DFT results

We ran SOGGA on TaNb2C2 (Immm) (on the lattice of ZrNb2C2) and found that its density of states within about 0.2 eV of the Fermi energy is 0.454 states/eV per atom.

We ran HSE06 on Cu1 N4 Zr3 (I4/mmm, #139) and found that its density of states within about 0.2 eV of the Fermi energy is 0.196 states/eV per atom.

We ran r2SCAN+SOC on Al1 Ga2 Mo3 Sb3 (Fmm2, #42) ((100) in-plane biaxial strain of -1.6%) and found that its density of states within about 0.2 eV of the Fermi energy is 0.098 states/eV per atom, its strain energy is 10.81 meV atom⁻¹ and its direction-averaged in-plane stress σ_ip (positive for tension) is -6.587 GPa.

We ran PBEsol on β-Sn (I41/amd) (+3% uniaxial strain along [110], other dimensions held) and found that its density of states within about 0.2 eV of the Fermi energy is 0.491 states/eV per atom, its avg. Fermi velocity v_F is 12.64 10⁵ m/s, its directionally averaged bare plasma frequency is 9.000 eV, its ρ × λ (directional average) is 8.428 10⁻¹⁶ Ω m², its strain energy is 5.637 meV atom⁻¹ and its uniaxial stress (tension positive) is 2.189 GPa.

When LaScOs (P4/nmm) is calculated with MS-B86bl, the density of states within about 0.2 eV of the Fermi energy is 0.731 states/eV per atom.

When C4 V3 W1 (Pmm2, #25) (in the WMo₃C₄ lattice) is calculated with r2SCAN, the density of states within about 0.2 eV of the Fermi energy is 0.950 states/eV per atom.

We ran PBEsol on MgTiZnGa (Pmmm) and found that its density of states within about 0.2 eV of the Fermi energy is 0.455 states/eV per atom, its avg. Fermi velocity v_F is 4.330 10⁵ m/s, its polycrystalline shear modulus in the Voigt-Reuss-Hill approximation is 61.96 GPa, its modulus of elasticity (Hill average) is 152.3 GPa, its VRH Poisson's ratio is 0.229 and its polycrystalline longitudinal sound velocity is 5.677 km s⁻¹.

We ran MS-PBEl on Cd2PtAg (Pmmm) and found that its density of states within about 0.2 eV of the Fermi energy is 0.320 states/eV per atom and its avg. Fermi velocity v_F is 9.776 10⁵ m/s.